Simulation summary

[r2SCAN+rVV10] PtBeSe3 [P3m1]: total magnetic moment per atom = 0.01 μB/atom
[r2SCAN+U+rVV10] Nb2FeO7 [Cmmm]: total magnetic moment per atom = 0.00 μB/atom
[r2SCAN meta-GGA] IrIn2O5 [C2/m] (remark: the magnetic order is undecided): total magnetic moment per atom = 0.01 μB/atom
[r2SCAN meta-GGA] WAlO4 [I4_1md]: total magnetic moment per atom = 0.00 μB/atom